Computed values

Formula & Theory & Remark & Activation barrier from the separately adsorbed reactants [eV] \\
\hline
the reaction Mo(N(CH3)2)4* + O* → Mo(CH3NCH2)(N(CH3)2)3* + OH* on Mo(110) & rev-vdW-DF2 & this method missed its lab check & 1.25 \\
*CH3NC(CH3)O + *O → *CH3NC(CH2)O + *OH on Ru(10-11) & optB88-vdW//rev-vdW-DF2 & the same calculation in rev-vdW-DF2 missed its lab check; the barrier may be too low, as DFT didn't follow the whole path & 1.17 \\